First-principles data

Cu₄NiZn₂ (space group R3m, no. 160) / r2SCAN / D(E) averaged from about 0.2 eV below to about 0.2 eV above E_F 0.420 states/eV per atom
copper germanium sulphide (space group Imm2, no. 44), +0.5% (001) biaxial strain / r2SCAN / D(E) averaged from about 0.2 eV below to about 0.2 eV above E_F 0.065 states/eV per atom
AgAlY (space group C2/m, no. 12) / SCAN+rVV10 / D(E) averaged from about 0.2 eV below to about 0.2 eV above E_F 0.499 states/eV per atom
CsCl-type AlIr, -0.75% strain applied along the [001] axis / OFR2 (remark: doubtful: the average over energy may be far from the value at the Fermi level itself, and can even change the other way) / D(E) averaged from about 0.2 eV below to about 0.2 eV above E_F 0.324 states/eV per atom
CoIn₆La (space group P4/mmm, no. 123) / rev-vdW-DF2 / D(E) averaged from about 0.2 eV below to about 0.2 eV above E_F 0.449 states/eV per atom
O₂SbTi₃ (space group P3̄m1, no. 164), at 12 GPa / HISS / D(E) averaged from about 0.2 eV below to about 0.2 eV above E_F 0.461 states/eV per atom
AlGa₂LuNi₄ (space group R3̄m, no. 166), -0.5% (101̄0) biaxial strain / r2SCAN / D(E) averaged from about 0.2 eV below to about 0.2 eV above E_F 0.451 states/eV per atom / ΔE vs. the undeformed cell 0.403 meV per atom / average in-plane stress (tensile positive) -0.968 GPa
Ni₂PtSc₄Sn (space group R3̄m, no. 166) / vdW-DF-cx / D(E) averaged from about 0.2 eV below to about 0.2 eV above E_F 0.718 states/eV per atom
TiSnTaS6 (space group P3m1), +1% uniaxial strain along [11-20], other dimensions held / HSE06+D3(BJ) / D(E) averaged from about 0.2 eV below to about 0.2 eV above E_F 0.230 states/eV per atom / ΔE vs. the undeformed cell 0.941 meV per atom / axial stress under uniaxial loading (tensile positive) 1.596 GPa
VNi2Si (space group P21/m), at 5 GPa / PBEsol / D(E) averaged from about 0.2 eV below to about 0.2 eV above E_F 0.686 states/eV per atom
Pd₃Y₂Zn (space group P4/mmm, no. 123) / r2SCAN+SOC (remark: doubtful: the k-mesh, or the interpolation on it, may be too coarse) / D(E) averaged from about 0.2 eV below to about 0.2 eV above E_F 0.459 states/eV per atom
TaRh2 (space group C2/m) / PBEsol / D(E) averaged from about 0.2 eV below to about 0.2 eV above E_F 0.651 states/eV per atom / E − E(Pnma) 12.54 meV per atom
Co₄Fe₄NiPd (space group P4mm, no. 99) / PBEsol / D(E) averaged from about 0.2 eV below to about 0.2 eV above E_F 0.666 states/eV per atom / highest spin moment of any atom 2.736 Bohr magnetons
Nb₃Se₆W (space group R3, no. 146) / HSE06 (remark: doubtful: the average over energy may be far from the value at the Fermi level itself, and can even change the other way) / D(E) averaged from about 0.2 eV below to about 0.2 eV above E_F 0.506 states/eV per atom
CoNiPd₂ (space group P6̄m2, no. 187) / HSE06 / D(E) averaged from about 0.2 eV below to about 0.2 eV above E_F 0.465 states/eV per atom / DOS spin polarization near E_F -48.17 % / highest spin moment of any atom 2.068 Bohr magnetons
CoHf₂Ni₃Si₄ (space group Cm, no. 8), under +2.25% shear between [001] and [010] / r2SCAN / D(E) averaged from about 0.2 eV below to about 0.2 eV above E_F 0.630 states/eV per atom / ΔE vs. the undeformed cell 1.652 meV per atom / shear stress τ 1.798 GPa
MnPd₆Ta (space group P4/mmm, no. 123) / r2SCAN / D(E) averaged from about 0.2 eV below to about 0.2 eV above E_F 0.311 states/eV per atom / DOS spin polarization near E_F 15.17 % / highest spin moment of any atom 4.370 Bohr magnetons / orbital magnetic moment of the most magnetic element 0.010 Bohr magnetons
Al₂Ba₂OP₂ (space group I4/mmm, no. 139), same cell size and shape as Ba₂Sc₂P₂O / BLYP / D(E) averaged from about 0.2 eV below to about 0.2 eV above E_F 0.338 states/eV per atom
AgHLa₂O₃ (space group Immm, no. 71) / LDA / D(E) averaged from about 0.2 eV below to about 0.2 eV above E_F 0.111 states/eV per atom
Ca2MgRhO6 (space group R-3) / v2-sregTM / D(E) averaged from about 0.2 eV below to about 0.2 eV above E_F 0.205 states/eV per atom / DOS spin polarization near E_F 22.02 % / highest spin moment of any atom 1.364 Bohr magnetons
CoFeSe (space group P3̄m1, no. 164) / r2SCAN+D3(BJ) / D(E) averaged from about 0.2 eV below to about 0.2 eV above E_F 0.414 states/eV per atom / DOS spin polarization near E_F -74.69 % / highest spin moment of any atom 2.973 Bohr magnetons
Nb₅W₂ (space group R3̄m, no. 166) / r2SCAN+SOC / D(E) averaged from about 0.2 eV below to about 0.2 eV above E_F 0.978 states/eV per atom
BiCaSbZn (space group I4/mmm, no. 139), +0.5% (100) biaxial strain / PBEsol / D(E) averaged from about 0.2 eV below to about 0.2 eV above E_F 0.208 states/eV per atom / ΔE vs. the undeformed cell 0.093 meV per atom / average in-plane stress (tensile positive) 0.218 GPa
Co₄Fe₃Ni (space group P4̄m2, no. 115), at 12 GPa / r2SCAN / D(E) averaged from about 0.2 eV below to about 0.2 eV above E_F 0.540 states/eV per atom / DOS spin polarization near E_F -46.96 % / highest spin moment of any atom 2.925 Bohr magnetons / orbital magnetic moment of the most magnetic element 0.050 Bohr magnetons
Co₄Ni₃Pd₂Pt (space group P4mm, no. 99), at 20 GPa / v2-sregTM / D(E) averaged from about 0.2 eV below to about 0.2 eV above E_F 0.961 states/eV per atom / DOS spin polarization near E_F -63.97 % / highest spin moment of any atom 1.822 Bohr magnetons
CoGe₂OsY (space group I4̄m2, no. 119) / PBEsol / D(E) averaged from about 0.2 eV below to about 0.2 eV above E_F 0.462 states/eV per atom
AlLa₂Si (space group Amm2, no. 38) / TPSS / D(E) averaged from about 0.2 eV below to about 0.2 eV above E_F 0.778 states/eV per atom
Al₂FeSc₆ (space group P6̄2m, no. 189) / SOGGA / D(E) averaged from about 0.2 eV below to about 0.2 eV above E_F 1.241 states/eV per atom
MoPt2-type Pt₂V / PBEsol+SOC / D(E) averaged from about 0.2 eV below to about 0.2 eV above E_F 0.707 states/eV per atom
Mo₅V (space group Cmmm, no. 65) / OFR2 / D(E) averaged from about 0.2 eV below to about 0.2 eV above E_F 0.534 states/eV per atom
AgAl₄Cu₂Ir (space group P3m1, no. 156) / r2SCAN / D(E) averaged from about 0.2 eV below to about 0.2 eV above E_F 0.220 states/eV per atom
WTiS4 (space group Cm) / rev-vdW-DF2 / D(E) averaged from about 0.2 eV below to about 0.2 eV above E_F 0.570 states/eV per atom